{"formula": "monoclinic Sn2La5O12", "sg": "C2/m, monoclinic", "case": "neutral vacancy on the O sublattice (V_{O}) (site 1 of 4), calculated in a cell of 38 atoms", "xc": "PBEsol", "avg. 1NN radial relaxation around the defect (+ outward, − inward) [angstrom]": 0.220, "largest displacement of a host atom [angstrom]": 0.232}
{"formula": "trigonal Zn3Cd3S2Se4", "sg": "P3m1, trigonal", "case": "neutral Cd antisite on the Zn site (Cd_{Zn}) (next to 3 S and 1 Se), calculated in a cell of 48 atoms", "xc": "HSE06", "avg. 1NN radial relaxation around the defect (+ outward, − inward) [angstrom]": 0.130, "largest displacement of a host atom [angstrom]": 0.160}
{"formula": "Ga6P5Sb", "sg": "P3m1", "case": "neutral Ga vacancy (site 5 of 6), 48-atom cell", "xc": "r2SCAN", "avg. 1NN radial relaxation around the defect (+ outward, − inward) [angstrom]": -0.087, "largest displacement of a host atom [angstrom]": 0.229}
{"formula": "hexagonal Zn3LaN3", "sg": "P63/mmc, hexagonal", "case": "neutral vacancy on the N sublattice (V_{N}) (3-fold site), calculated in a cell of 42 atoms", "xc": "r2SCAN", "avg. 1NN radial relaxation around the defect (+ outward, − inward) [angstrom]": 0.244, "largest displacement of a host atom [angstrom]": 0.407}